Compound  Symmetry  Case  Method  Remark  Result  experiment
Hf3Sb  P63/mmc  point defect Ga_Sb, 1 in 6  DFT (PBE)  -  substitution energy -0.01 eV  -
fcc La  Fm-3m  (001) surface, 10.3 Å film  DFT (LDA)  doubtful  density of states within about 0.2 eV of the Fermi level 1.879 states/eV per atom  -
ZrSe2  P21/c  Ta substituting for Zr, 12.5% Ta  TPSS  doubtful: the moment doesn't fit the electron count, so bands are partly filled on this k-mesh  calculated widest gap near the Fermi level 0.269 eV; calculated gap between filled and empty levels 0.000 eV  undoped ZrSe2 (1T, P-3m1): band gap = 1.1 eV
GeSb2Se2Te2  R3m  -  DFT (LDA)  -  electron effective mass 0.13 m_e  -
(100) Hf4AuCu surface  C2/m  17.2 Å film  revPBE  doubtful: it includes the strain energy of another functional's geometry  surface energy 2.79 J/m2  -
L12 NbCo3  Pm-3m  (111) surface, 12.4 Å film  DFT (PBEsol)  -  mean distance to the nearest neighbour 2.494 Å; distance between the film's outermost nuclei 10.29 Å; shortest distance between two atoms 2.463 Å  -
(11-20) ordered Cd0.25Hg0.25Zn0.5S surface  P3m1  10.0 Å film  PBE+D4  -  ionization potential 5.87 eV  -
L12 Pd3Pt  -  -  DFT (PBEsol)  doubtful  density of states within about 0.4 eV of the Fermi level 1.548 states/eV per atom  -
MgPbI4  P-3m1  point defect v_Pb^{×}, 24-atom cell  PBE+D3(BJ)  -  mean outward shift of the defect site's first shell of neighbours -0.201 Å; largest shift of a host atom 0.210 Å  -
(11-20) In2CO surface  P-6m2  3.9 Å film  DFT (LDA)  -  calculated band gap 0.22 eV  -
Hf3SSe5  P3m1  point defect As_Se (site 1 of 5), 1 in 20  DFT (LDA)  doubtful  net spin moment of the cell 0.014 μB; largest spin moment on one atom 0.004 μB  -
Y2Se3  R-3m  sheet, 3 layers  PBE+D3(BJ)  -  cleavage energy 0.34 J/m2  -